Relaxed structures from a DFT study of a free-standing 0.41 nm thick (100) film of Ta2Si (I4/mcm); 4 atomic layers, both faces Si-terminated

They can include metastable forms, forms that only their symmetry keeps from distorting, and reference structures, such as a clean host or a free molecule. Many lattices were held, and may come from another functional.

A film (4 Si and 4 Ta atoms), relaxed in PBEsol:
8
Lattice="5.0566 0 0 0 6.17 0 0 0 18.1" pbc="T T F"
Si 1.264 3.085 7.485
Si 3.792 3.085 7.485
Ta 0 1.083 8.612
Ta 2.528 5.087 8.612
Ta 2.528 2.002 9.488
Ta 0 4.168 9.488
Si 1.264 0 10.615
Si 3.792 0 10.615

A film (4 Si and 4 Ta atoms), relaxed in r2SCAN:
8
Lattice="5.0566 0 0 0 6.17 0 0 0 18.1" pbc="T T F"
Si 1.264 3.085 7.468
Si 3.792 3.085 7.468
Ta 0 1.08 8.62
Ta 2.528 5.09 8.62
Ta 2.528 2.005 9.48
Ta 0 4.165 9.48
Si 1.264 0 10.632
Si 3.792 0 10.632
